Simulation summary

r2SCAN run on Lu(SeO3)F [P21/m] finished: mass density = 5.56 g/cm3, energy relative to the most stable decomposition products = 2 meV atom⁻¹, atomisation energy per atom = 5.25 eV/atom
r2SCAN+rVV10 run on monoclinic Cs2HgS2 [No. 12] finished: mass density = 4.23 g/cm3, energy relative to the most stable decomposition products = 30 meV atom⁻¹, atomisation energy per atom = 2.71 eV/atom
r2SCAN run on LaNi2Al3 [P6/mmm] finished: mass density = 5.55 g/cm3, energy relative to the most stable decomposition products = 61 meV atom⁻¹, atomisation energy per atom = 4.60 eV/atom, electronic density of states at the Fermi level N(EF) = 0.60 per eV per atom
r2SCAN run on rhombohedral PbCdHf2O6 [No. 146] finished: mass density = 9.59 g/cm3, energy relative to the most stable decomposition products = 45 meV atom⁻¹, atomisation energy per atom = 6.10 eV/atom
r2SCAN run on tetragonal Ni3Be2Si4 [No. 139] finished: mass density = 4.64 g/cm3, atomisation energy per atom = 4.70 eV/atom, electronic density of states at the Fermi level N(EF) = 0.325 per eV per atom
r2SCAN run on triclinic MgWO4 [No. 2] finished: mass density = 5.91 g/cm3, energy relative to the most stable decomposition products = 35 meV atom⁻¹, atomisation energy per atom = 6.13 eV/atom; vs experiment: MgWO4 (P2/c): density = 6.89 g/cm³
r2SCAN+rVV10 run on MgRhSeCl3 [P21/m] finished: mass density = 4.06 g/cm3, energy relative to the most stable decomposition products = 7 meV atom⁻¹, atomisation energy per atom = 3.87 eV/atom
r2SCAN run on monoclinic TaPt3 [No. 11] finished: mass density = 20.40 g/cm3, energy relative to the most stable decomposition products = -91 meV atom⁻¹, atomisation energy per atom = 7.02 eV/atom, electronic density of states at the Fermi level N(EF) = 0.32 per eV per atom
r2SCAN run on monoclinic LiHgB3O6 [No. 14] finished: mass density = 4.57 g/cm3, energy relative to the most stable decomposition products = 35 meV atom⁻¹, atomisation energy per atom = 5.59 eV/atom
r2SCAN+rVV10 run on hexagonal CaZnSn [No. 186] finished: mass density = 5.34 g/cm3, energy relative to the most stable decomposition products = -56 meV atom⁻¹, atomisation energy per atom = 3.06 eV/atom, electronic density of states at the Fermi level N(EF) = 0.09 per eV per atom
r2SCAN+rVV10 run on KHgScS3 [P21/m] finished: mass density = 4.28 g/cm3, energy relative to the most stable decomposition products = 89 meV atom⁻¹, atomisation energy per atom = 3.88 eV/atom
r2SCAN run on RuO2 [Pa-3] finished: mass density = 7.76 g/cm3, energy relative to the most stable decomposition products = 74 meV atom⁻¹, atomisation energy per atom = 5.11 eV/atom, electronic density of states at the Fermi level N(EF) = 0.41 per eV per atom; vs experiment: RuO2 (P42/mnm): density = 7 g/cm³, cohesive energy = 5.02 eV per atom (heats of formation)